At the PBEsol level, Cu3ZnAl2 (Imma) shows an electronic density of states near the Fermi level (within about 0.4 eV) of 0.195 states/eV per atom.
At the r²SCAN level, Co5Al4Ge (No. 123) (spins alternating (100) planes) shows an electronic density of states near the Fermi level (within about 0.4 eV) of 0.342 states/eV per atom and a largest local magnetic moment (spin contribution) of 0.727 μ_B.
According to HSE06, Fe3B (triiron boride) (No. 121) (-2.4% biaxial strain in the (100) plane) has an electronic density of states near the Fermi level (within about 0.4 eV) of 0.315 states/eV per atom, a spin polarization ratio near the Fermi energy of -37.56 % and a largest local magnetic moment (spin contribution) of 3.035 μ_B.
According to SCAN, Ta8GaP3 (No. 89) has an electronic density of states near the Fermi level (within about 0.4 eV) of 0.524 states/eV per atom.
At the HSE06+D3(BJ) level, ordered Hf0.5Ti0.5Te2 (No. 13) shows an electronic density of states near the Fermi level (within about 0.4 eV) of 0.249 states/eV per atom.
According to r²SCAN, AsNiO3 (Pnma) (remark: not the ground state) has an electronic density of states near the Fermi level (within about 0.4 eV) of 0.273 states/eV per atom, a spin polarization ratio near the Fermi energy of -4.68 % and a largest local magnetic moment (spin contribution) of 1.587 μ_B.
According to HSE06, PdNi7Ge4 (P-3m1) has an electronic density of states near the Fermi level (within about 0.4 eV) of 0.370 states/eV per atom.
At the BEEF-vdW level, V3WSi2C6 (No. 156) (on the lattice of Nb3WSi2C6) shows an electronic density of states near the Fermi level (within about 0.4 eV) of 0.647 states/eV per atom.
At the MGGAC level, Ga4B3N6Sb (R3m) shows an electronic density of states near the Fermi level (within about 0.4 eV) of 0.080 states/eV per atom.
At the HSE06+D3(BJ) level, TaW3Se8 (No. 187) (+1% uniaxial strain along [11-20]) shows an electronic density of states near the Fermi level (within about 0.4 eV) of 0.150 states/eV per atom.
According to r²SCAN, TaWV2GeSi (No. 6) has an electronic density of states near the Fermi level (within about 0.4 eV) of 0.536 states/eV per atom.
At the HISS level, HgScAu (No. 189) shows an electronic density of states near the Fermi level (within about 0.4 eV) of 0.508 states/eV per atom, a G_VRH of 39.68 GPa, a Young's modulus (Voigt–Reuss–Hill average) of 105.6 GPa, an elastic stiffness coefficient c11 of 180.7 GPa, an elastic stiffness coefficient c12 of 97.14 GPa and an elastic stiffness coefficient c13 of 74.95 GPa.